CrO₂ (Pnma); r2SCAN; formation energy per atom: -2.11 eV atom⁻¹ [experiment: CrO2 (P42/mnm): formation enthalpy = -140.9 kcal/mol (298 K)]
MgCdZn2Se4 (I-42m), Se vacancy, in the growth that favours it most; r2SCAN+rVV10 with HSE06 band edges; defect formation enthalpy with the Fermi energy at midgap: 1.97 eV
AlGaZnO₄ (Imma), neutral aluminum vacancy defect, Al-rich regime; r2SCAN; formation energy without structural relaxation: 13.94 eV; total magnetic moment change ΔM: 3 μB
SnAu₃P₇(001) surface (P2₁/m), top layer 3 Au, then 3 P, from the bulk band edges; HSE06; EA: 4.25 eV
NdCuSi (P63/mmc), (0001) surface, ending in CuSi over Nd and, on the other side, ending in Nd over CuSi; r2SCAN; γ_avg: 1.71 J/m²; average of the principal surface stresses (mean of both faces, tension positive): 1.9 N/m
ZnY₂Se₄ spinel(110) surface, top layer half a plane of YSe₂, then YZnSe₂, from the bulk band edges; HSE06; EA: 5.18 eV
CaMg3(CO3)4 (R32), interstitial H; HSE06; (+1/-1) CTL above the VBM: 3.77 eV; (+1/-1) CTL below the CBM: 3.26 eV
antifluorite Na2Se (Fm-3m), interstitial Se; r2SCAN+rVV10 with HSE06 band edges (remark: further charges may be stable); (+2/0) CTL above the VBM: 0.40 eV; (+2/0) CTL below the CBM: 2.64 eV; (0/-1) CTL above the VBM: 2.34 eV; (0/-1) CTL below the CBM: 0.71 eV; (-1/-2) CTL above the VBM: 2.52 eV; (-1/-2) CTL below the CBM: 0.52 eV
SrSi7N10 (Pc), interstitial Si, in the growth that favours it most; r2SCAN with HSE06 band edges; defect formation energy at the valence band maximum (q = +4): -3.37 eV; defect formation energy at the valence band maximum (q = +3): -2.95 eV; defect formation energy at the valence band maximum (q = +2): -1.87 eV; defect formation energy at the valence band maximum (q = +1): 0.93 eV; defect formation energy at the valence band maximum (q = 0): 4.52 eV; defect formation energy at the valence band maximum (q = -1): 9.03 eV
SnZn₂O₄ (Cmmm), zinc vacancy defect, in the growth environment that most promotes this defect; r2SCAN with HSE06 band edges (remark: further charges may be stable); defect formation energy at the valence band maximum (q = +2): 2.43 eV; defect formation energy at the valence band maximum (q = +1): 3.09 eV; defect formation energy at the valence band maximum (q = 0): 3.34 eV; defect formation energy at the valence band maximum (q = -1): 3.66 eV; defect formation energy at the valence band maximum (q = -2): 5.04 eV
delafossite AlCuO₂ (R-3m), copper antisite on the aluminum site; r2SCAN with HSE06 band edges (remark: further charges may be stable); number of unpaired electrons (q = 0): 2; number of unpaired electrons (q = -1): 1; number of unpaired electrons (q = -2): 0.00
CdCu₂GeTe₂Se₂ (C2), erbium on the cadmium site, in the growth environment that most promotes this defect; r2SCAN+rVV10 with HSE06 band edges; defect formation enthalpy with the Fermi energy at midgap: 1.81 eV